Computed values

At the MS2 level, rhombohedral BaSb2AlGaO7 in R3 (remark: doubtful: it includes the strain energy of another functional's geometry) shows a mixing energy relative to BaSb2Al2O7 and BaSb2Ga2O7 in the R32 structure of 0.137 meV atom⁻¹.